First-principles data

SnCd<sub>2</sub>Br<sub>6</sub> [C2/m, #12], neutral vacant bromine site (next to 1 Cd and 2 Sn), 36 atoms per supercell; r2SCAN+D3(BJ); total magnetic moment per cell 1 μB; highest spin magnetic moment among all atomic sites 0.177 μB
HAlSO<sub>5</sub> [C2/c, #15], germanium substitutional on aluminum, substitution level 1/4; DFT-r2SCAN; total magnetic moment per cell 1 μB; highest spin magnetic moment among all atomic sites 0.306 μB
In2Si2O7 [Fd-3m], Ga substituting for Si, 1 in 8; DFT-r2SCAN; total magnetic moment per cell 1 μB; highest spin magnetic moment among all atomic sites 0.107 μB
CaCs<sub>2</sub>Se<sub>2</sub> [C2/c, #15], arsenic substitutional on selenium, substitution level 1/12; r2SCAN+D4; total magnetic moment per cell 1 μB; highest spin magnetic moment among all atomic sites 0.562 μB
GeSiO<sub>4</sub> [Cmmm, #65], arsenic substitutional on oxygen (next to 2 Ge and 1 Si), substitution level 1/32; DFT-r2SCAN; total magnetic moment per cell 1 μB; highest spin magnetic moment among all atomic sites 0.383 μB
Ca2Br3Cl [Pm], Ag substituting for Ca (next to 5 Br and 1 Cl), 1 in 8; DFT-r2SCAN; total magnetic moment per cell 0.997 μB; highest spin magnetic moment among all atomic sites 0.323 μB
KBrF4 [I4/mcm], neutral F interstitial, 24-atom cell; r2SCAN+D4; total magnetic moment per cell 1 μB; highest spin magnetic moment among all atomic sites 0.415 μB
Al<sub>5</sub>Ga<sub>3</sub>As<sub>8</sub> [Pm, #6], neutral vacant aluminum site (site 3 of 5), 32 atoms per supercell; DFT (LDA) (remark: doubtful); total magnetic moment per cell 0.000 μB; highest spin magnetic moment among all atomic sites 0.000 μB
1T-platinum disulphide [P-3m1, #164], rhenium substitutional on platinum, substitution level 1/9; DFT (LDA); total magnetic moment per cell 3 μB; highest spin magnetic moment among all atomic sites 1.669 μB
SrMgSi [Pnma], Sc substituting for Sr, 1 in 16; r2SCAN+rVV10 (remark: doubtful); total magnetic moment per cell 0.499 μB; highest spin magnetic moment among all atomic sites 0.122 μB
PtCs<sub>2</sub>P<sub>2</sub> [C2/c, #15], selenium substitutional on phosphorus, substitution level 1/12; AM05; total magnetic moment per cell 0.999 μB; highest spin magnetic moment among all atomic sites 0.230 μB
scheelite-type zirconium orthogermanate, manganese substitutional on germanium, x_Mn = 25%; DFT-PBEsol; total magnetic moment per cell 3 μB; highest spin magnetic moment among all atomic sites 2.397 μB
D024 TiPt3 [P63/mmc], Rh substituting for Ti (site 2 of 2), 1 in 12; DFT-r2SCAN (remark: doubtful: two programs disagree under PBEsol); total magnetic moment per cell 2.776 μB; highest spin magnetic moment among all atomic sites 1.239 μB
NbTaO<sub>5</sub> [P2/m, #10], neutral niobium self-interstitial, 28 atoms per supercell; WC (remark: doubtful: the moment doesn't fit the electron count, so bands are partly filled on this k-mesh); total magnetic moment per cell 0.786 μB; highest spin magnetic moment among all atomic sites 0.453 μB
MnLa<sub>4</sub>OSe<sub>6</sub> [P6<sub>3</sub>mc, #186], strontium substitutional on lanthanum (site 1 of 2), substitution level 1/8; DFT-PBEsol; total magnetic moment per cell 9.002 μB; highest spin magnetic moment among all atomic sites 4.068 μB
Ga<sub>9</sub>NAs<sub>8</sub> [P31m, #157], neutral arsenic self-interstitial, 36 atoms per supercell; r2SCAN+D3(BJ); total magnetic moment per cell 1 μB; highest spin magnetic moment among all atomic sites 0.159 μB
chromium sesquiselenide [P-31c, #163], titanium substitutional on chromium (site 2 of 3), substitution level 1/16; DFT-HSE06; total magnetic moment per cell 46 μB; highest spin magnetic moment among all atomic sites 3.248 μB
Ba4N2FBr [R-3m], C substituting for N, 1 in 8; r2SCAN+D3(BJ); total magnetic moment per cell 1 μB; highest spin magnetic moment among all atomic sites 0.677 μB
Zn<sub>3</sub>Cd<sub>4</sub>SeTe<sub>6</sub> [R3m, #160], bismuth substitutional on tellurium (site 3 of 6), substitution level 1/18; DFT-r2SCAN (remark: doubtful: the moment doesn't fit the electron count, so bands are partly filled on this k-mesh); total magnetic moment per cell 0.556 μB; highest spin magnetic moment among all atomic sites 0.119 μB
K2SrCr2O8 [R-3m], neutral Cr vacancy, 26-atom cell; BEEF-vdW (remark: doubtful: the cell's symmetry or starting geometry may have kept it from a lower structure); total magnetic moment per cell 6 μB; highest spin magnetic moment among all atomic sites 1.318 μB
BeO [F-43m], Cl substituting for O, 1 in 27; DFT-HSE06 (remark: doubtful); total magnetic moment per cell 0.000 μB; highest spin magnetic moment among all atomic sites 0.000 μB
BaSrSe2O8 [R-3, rhombohedral], N_O (4-fold site), 3.12% N substitution; DFT-r2SCAN; total magnetic moment per cell 1 μB; highest spin magnetic moment among all atomic sites 0.624 μB
chalcopyrite zinc silicon diphosphide [I-42d, #122], manganese substitutional on silicon, substitution level 1/10; DFT-r2SCAN; total magnetic moment per cell 3 μB; highest spin magnetic moment among all atomic sites 3.339 μB
Nb<sub>2</sub>LuLaO<sub>8</sub> [P2, #3], neutral vacant niobium site (6-fold site), 24 atoms per supercell; DFT-PBEsol; total magnetic moment per cell 5 μB; highest spin magnetic moment among all atomic sites 1.012 μB